optB88-vdW//r²SCAN+rVV10 run on bare Ru(0001) surface, tetrakis(dimethylamido)titanium adsorbed on a full inhibitor layer of butanethiol (bound by BuSH → C4H9S* + ½ H2; 5.7 per nm²), cell footprint 1.57 nm² (remark: not checked against measurements) finished: adsorption energy of the intact molecule, negative when bound = -0.81 eV
r²SCAN+rVV10 run on amorphous Si3N4 with 4.3 NH2 and 4.3 NH per nm², HfCl4 adsorbed on a full inhibitor layer of butylamine (bound by BuNH2 → C4H11N*; 1.7 per nm²), less one molecule per cell,, 1.16 nm² cell (remark: not checked against measurements; one patch of a glass that a learned potential made; the slab has a lower form) finished: adsorption energy of the intact molecule, negative when bound = -2.71 eV
ωB97M-V//r²SCAN+rVV10 run on amorphous SiO2 film surface with an areal OH density of 4.1/nm², tetrakis(ethylmethylamido)hafnium adsorbed on a full inhibitor layer of (dimethylamino)trimethylsilane (bound by SiMe3(NMe2) + H* → SiC3H9* + C2H7N; 2.8 per nm²), cell footprint 1.45 nm² (remark: not checked against measurements; one patch of a glass that a learned potential made; the slab has a lower form) finished: adsorption energy of the intact molecule, negative when bound = -0.90 eV
optB88-vdW//r²SCAN+rVV10 run on bare W(110) surface, Si2Cl6 adsorbed on a full inhibitor layer of aniline (bound by aniline → C6H6N* + ½ H2; 2.0 per nm²), cell footprint 1.48 nm² (remark: not checked against measurements) finished: adsorption energy of the intact molecule, negative when bound = -2.16 eV